SOGGA run on LaNiRuGe2(100) surface in I-4m2, 10.2 Å film finished: near-Fermi-level density of states (DOS, window half-width ≈ 0.2 eV) = 0.479 states/eV per atom
HSE06 hybrid DFT run on Pt4Ni4Ga, (100) slab, about 8 Å thick (on the ordered crystal's own axes), with Fe for the outermost Ni finished: near-Fermi-level density of states (DOS, window half-width ≈ 0.2 eV) = 0.343 states/eV per atom, near-EF spin polarization = 3.81 %, largest local magnetic moment (spin contribution) = 3.488 Bohr magnetons
HSE06 hybrid DFT run on La2NiSn4 in Amm2, (010) surface, 4.5 Å film finished: near-Fermi-level density of states (DOS, window half-width ≈ 0.2 eV) = 0.491 states/eV per atom
BEEF-vdW run on Sr4In2Ga(10-11) surface in R-3m, 4.8 Å film finished: near-Fermi-level density of states (DOS, window half-width ≈ 0.2 eV) = 1.675 states/eV per atom
HISS run on Ti2Fe3Pt4(001) surface in C2/m, 23.0 Å film finished: near-Fermi-level density of states (DOS, window half-width ≈ 0.2 eV) = 0.314 states/eV per atom, near-EF spin polarization = 2.10 %, largest local magnetic moment (spin contribution) = 3.572 Bohr magnetons
r2SCAN meta-GGA run on Ga2PAs, (0001) film, about 13 Å thick, with In for the outermost Ga finished: near-Fermi-level density of states (DOS, window half-width ≈ 0.2 eV) = 0.660 states/eV per atom
AM05 run on Pt3GeBi5 in P31m (remark: doubtful) finished: near-Fermi-level density of states (DOS, window half-width ≈ 0.2 eV) = 0.479 states/eV per atom
r2SCAN meta-GGA run on Ga2SbS4 in I4/m finished: near-Fermi-level density of states (DOS, window half-width ≈ 0.2 eV) = 0.647 states/eV per atom
r2SCAN+SOC run on SrPtSb(11-20) surface in P-6m2, 11.3 Å film finished: near-Fermi-level density of states (DOS, window half-width ≈ 0.2 eV) = 0.488 states/eV per atom
WC run on Sc5SeS5(010) surface in P-1, 16.4 Å film finished: near-Fermi-level density of states (DOS, window half-width ≈ 0.2 eV) = 0.413 states/eV per atom
DFT-LDA run on Y2C, (11-20) slab, about 7 Å thick finished: near-Fermi-level density of states (DOS, window half-width ≈ 0.2 eV) = 0.920 states/eV per atom
HSE06 hybrid DFT run on Sr3ZnIn in Cmcm finished: near-Fermi-level density of states (DOS, window half-width ≈ 0.2 eV) = 0.549 states/eV per atom
r2SCAN+D3(BJ) run on TiV2Se6 in C2/m, sheet, 2 layers finished: near-Fermi-level density of states (DOS, window half-width ≈ 0.2 eV) = 0.294 states/eV per atom, near-EF spin polarization = 65.37 %, largest local magnetic moment (spin contribution) = 1.351 Bohr magnetons
DFT-LDA run on Ti2FeAl3(10-10) surface in P63/mmc, 13.1 Å film finished: near-Fermi-level density of states (DOS, window half-width ≈ 0.2 eV) = 1.175 states/eV per atom, near-EF spin polarization = 0.81 %, largest local magnetic moment (spin contribution) = 0.054 Bohr magnetons
r2SCAN+SOC run on YbIr, (110) slab, about 12 Å thick, with Pd for the outermost Ir finished: near-Fermi-level density of states (DOS, window half-width ≈ 0.2 eV) = 0.463 states/eV per atom
v2-sregTM run on Mg3Au2In in P4/mmm finished: near-Fermi-level density of states (DOS, window half-width ≈ 0.2 eV) = 0.338 states/eV per atom